With DFT-r2SCAN, we obtain for ordered Cu2ZnSi0.5Ge0.5S4 in C2 (+3% uniaxial strain along [010], other dimensions held) an orientationally averaged effective hole mass (harmonic average) of 0.714 m_0, an elastic strain energy of 5.499 meV/atom and a uniaxial tensile stress (negative in compression) of 3.361 GPa.